Computed values

crystal  space group  system  theory  result
ordered In0.2Ga0.6Al0.2Sb  R3m  -2% biaxial strain in the (0001) plane  DFT (PBE)  strain component in the direction normal to (0001) 1.019 %
ordered W0.75Mo0.25Ge0.5Si1.5  C2/m  -1% biaxial strain in the (100) plane  SCAN  computed band gap 0.0 eV
ordered Sn0.5Ge0.5S2  I-4  -  DFT (PBEsol)  cell volume per atom 25 Å3/atom
Ga2AlPAs2  P3m1  -  DFT (PBEsol)  lattice parameter along the a axis 3.957 Å; lattice parameter c 9.694 Å; crystal density 4.386 g/cc; average nearest-neighbor distance ⟨d_NN⟩ 2.407 Å